First-principles data

[HSE06 ΔSCF on r2SCAN+rVV10 geometries] α-cristobalite SiO2(101) with 4.9 single silanols per nm², Al atom (bonded to Cl, and to O of the surface) of intact adsorbed AlCl, coverage 0.61 per nm² (remark: its lab check passed, but had no case like this; its calibration, in a metal, may not carry over; at best metastable, as a reacted form is lower): Al 2p3/2 XPS binding energy referred to the vacuum level of the surface before adsorption and calibrated to a single measured peak = 80.04 eV
[HSE06 ΔSCF on r2SCAN+rVV10 geometries] non-crystalline Al2O3 carrying 7.2 OH per nm² of surface, surface Al atom (bonded to 5 O; 2.0 Å below the adsorbate-free surface's top heavy atom) beside reacted Ta(NMe2)5 (turned into C10H31N5Ta (with H from the slab, on O)), adsorbed at a surface density of 0.45 × 10¹⁴ per cm² (remark: its lab check passed, but had no case like this; one small patch, and a learned potential made the glass; the surface is metastable, as it has a lower form; its calibration, in a metal, may not carry over; other products may be lower): Al 2p3/2 XPS binding energy referred to the vacuum level of the surface before adsorption and calibrated to a single measured peak = 79.55 eV
[PBEsol ΔSCF on r2SCAN+rVV10 geometries] gaseous aluminium monochloride (AlCl), Al atom (bonded to Cl), isolated molecule (remark: its lab check passed, but lacked some of these elements; its calibration, in a metal, may not carry over): Al 2p3/2 binding energy (referenced to the vacuum level, calibrated to one measured line) = 81.95 eV
[PBEsol ΔSCF on r2SCAN+rVV10 geometries] AlN(0001) with 0.75 F per top-layer Al atom, surface Al atom (bonded to 3 N and F; 1.8 Å below the adsorbate-free surface's top heavy atom) beside reacted AlCl3 (split into AlCl2 (on Al and F) and Cl (on Al)), adsorbed at a surface density of 1.00 × 10¹⁴ per cm² (remark: its lab check passed, but had no case like this; the slab has an unscreened polarization field; the slab's own field lowers the top's lines by roughly 0.55 eV against the substrate's; its calibration, in a metal, may not carry over; other products may be lower): Al 2p3/2 XPS binding energy referred to the vacuum level of the surface before adsorption and calibrated to a single measured peak = 80.73 eV
[r2SCAN ΔSCF on r2SCAN+rVV10 geometries] pristine RuAl(110), surface Al atom (bonded to 6 Ru and 2 Al, and to N and Ta of the adsorbate; 0.2 Å above the adsorbate-free surface's top heavy atom) beside reacted Ta(NMe2)5 (split into C8H24N4Ta (on Al and Ru), C2H5N (on Al and Ru) and H (on Ru)), adsorbed at a surface density of 1.00 × 10¹⁴ per cm² (remark: its lab check passed, but had no case like this; its calibration, in a metal, may not carry over; other products may be lower): aluminum 2p3/2 electron binding energy below the Fermi level after calibration against a single experimental peak = 72.55 eV
[PBEsol ΔSCF on r2SCAN+rVV10 geometries] bare NiAl(110), surface Al atom (bonded to 6 Ni and 2 Al, and to F of the adsorbate; 0.2 Å above the adsorbate-free surface's top heavy atom; one of 2 alike) beside intact adsorbed TiF4, coverage 1.08 per nm² (remark: its lab check passed, but had no case like this; its calibration, in a metal, may not carry over): aluminum 2p3/2 electron binding energy below the Fermi level after calibration against a single experimental peak = 73.00 eV
[r2SCAN ΔSCF on r2SCAN+rVV10 geometries] Al(111) (clean surface), surface Al atom (bonded to 9 Al, and to Mo of the adsorbate; 0.2 Å below the adsorbate-free surface's top heavy atom) beside intact adsorbed MoO2Cl2, adsorbed at a surface density of 0.91 × 10¹⁴ per cm² (remark: its lab check passed, but had no case like this; partly dissociated, with a bond stretched by over 18%; at best metastable, as a reacted form is lower): aluminum 2p3/2 electron binding energy below the Fermi level after calibration against a single experimental peak = 72.15 eV, Al 2p3/2 BE shift from the substrate signal = -0.50 eV, Al 2p3/2 CLS in the initial-state approximation, relative to the substrate peak = -0.58 eV, core-hole screening contribution to the Al 2p3/2 BE shift relative to the substrate signal = 0.08 eV